DFT results

Hf4TiW in Amm2 was studied in r2SCAN, where its mean distance from Hf to its 12 nearest neighbours equals 3.109 Å.
Hf3Ta3Ir10 in P2/m was studied in r2SCAN, where its mean distance from Hf to its 12 nearest neighbours equals 2.856 Å and its mean distance from Ta to its 12 nearest neighbours equals 2.838 Å.